With r²SCAN, we obtain for the (10-12) surface of LaBiMnO6 [P-31c] an E_vac − E_VBM of 5.97 eV.

Calculations on the (0001) rhombohedral LiTbSe2 surface [R-3m] with r²SCAN (remark: 4f levels left out) yield an E_vac − E_VBM of 4.74 eV.

Calculations on the (010) surface of Mg2TeS [Pnma] with r²SCAN yield an E_vac − E_VBM of 5.84 eV.

Calculations on the (001) monoclinic TlHfF7 surface [P2_1] with r²SCAN yield an E_vac − E_VBM of 10.77 eV.

Calculations on the (100) monoclinic TaVO5 surface [P2_1/c] with r2SCAN+U+rVV10 yield an E_vac − E_VBM of 9.16 eV.

With r²SCAN, we obtain for the (110) orthorhombic MnAl2GeN4 surface [Pmn2_1] an E_vac − E_VBM of 4.38 eV.

Calculations on the (100) orthorhombic CuAsSe surface [Pbcn] with r²SCAN yield an E_vac − E_VBM of 4.52 eV.

Calculations on the (100) monoclinic Ag2ZrO3 surface [C2/m] with r²SCAN yield an E_vac − E_VBM of 5.63 eV.

With r²SCAN, we obtain for the (010) monoclinic NiIrAsSe3 surface [Pc] an E_vac − E_VBM of 5.00 eV.

Calculations on the (010) orthorhombic LiLaCu2Se3 surface [Pnma] with r2SCAN+rVV10 yield an E_vac − E_VBM of 5.50 eV.

With r2SCAN+rVV10, we obtain for the (010) triclinic Sr9Bi2Te6 surface [P-1] an E_vac − E_VBM of 4.44 eV.

With r2SCAN+rVV10, we obtain for the (101) monoclinic Ba2HfSnS6 surface [P2_1/c] an E_vac − E_VBM of 4.99 eV.

Calculations on the (010) orthorhombic Al2GeO5 surface [Pnma] with r²SCAN yield an E_vac − E_VBM of 8.22 eV.

With r²SCAN, we obtain for the (001) orthorhombic RaSrTa2O7 surface [Immm] an E_vac − E_VBM of 4.02 eV.

Calculations on the (010) monoclinic Pb2PtHfSn2O12 surface [P2/c] with r²SCAN yield an E_vac − E_VBM of 6.76 eV.

With r²SCAN, we obtain for the (001) orthorhombic GaSbTe surface [Pnma] an E_vac − E_VBM of 5.42 eV.

With r²SCAN, we obtain for the (11-1) monoclinic LiMnS2 surface [C2/m] an E_vac − E_VBM of 5.09 eV.

Calculations on the (100) tetragonal KLi2VS4 surface [I-42m] with r²SCAN yield an E_vac − E_VBM of 6.29 eV.

With r²SCAN, we obtain for the (110) orthorhombic CuHg2InS4 surface [Pmn2_1] an E_vac − E_VBM of 5.36 eV.

Calculations on the (001) monoclinic Cs4ZnSe4 surface [P2_1/m] with r2SCAN+rVV10 yield an E_vac − E_VBM of 2.50 eV.

With r²SCAN, we obtain for the (101) orthorhombic Sr2TaN3 surface [Cmcm] an E_vac − E_VBM of 2.49 eV.

Calculations on the (11-20) rhombohedral Sr3AgAsO6 surface [R-3c] with r²SCAN yield an E_vac − E_VBM of 3.01 eV.

Calculations on the (110) cubic boron arsenide surface [F-43m] with r²SCAN yield an E_vac − E_VBM of 5.28 eV.

With r2SCAN+D4, we obtain for the (010) monoclinic AsPSe3 surface [P2_1/c] an E_vac − E_VBM of 5.65 eV.